[hybrid DFT (HSE06)] rhombohedral Al4ZnAs4Se(11-20) surface (R3m), 8.0-Å-thick slab: calculated smallest direct gap = 2.115 eV
[DFT (r2SCAN)] LiCaCoH6, (110) film, about 9 Å thick: calculated smallest direct gap = 2.409 eV
[HISS] In2Ga2P3As (P3m1), (11-20) surface, 4.0 Å film: calculated smallest direct gap = 2.901 eV
[hybrid DFT (HSE06)] BaAlSnH, (11-20) film, about 11 Å thick (on the ordered crystal's own axes): calculated smallest direct gap = 0.926 eV